Calculated properties

crystal & space group & system & method & remark & result \\
\hline
Mg$_{3}$Ir$_{2}$Ag intermetallic & No. 123 & (110)-oriented surface, 11.2 Å film & r2SCAN+rVV10 & - & specific surface energy 1.81 J/m^2 \\
Pd2Si & Fm-3m & Bi substituting for Si, 1 in 8 & PET-OMat-S (machine-learned potential) & - & substitution energy E$_{sub}$ 2.33 eV \\
manganese cobalt germanide Mn$_{2}$CoGe & No. 216 & bismuth at the cobalt position (Bi$_\text{Co}$), 1 in 8 & PBEsol & doubtful & density of states within about 0.4 eV of the Fermi energy 0.888 states/eV per atom; spin polarisation in the vicinity of the Fermi level 40.50 %; total magnetic moment per cell 23.99 Bohr magnetons; maximum local spin moment 2.776 Bohr magnetons \\
ScZrZn$_{2}$ intermetallic & No. 225 & (110)-oriented surface, 7.0 Å film & LDA & - & specific surface energy 1.72 J/m^2 \\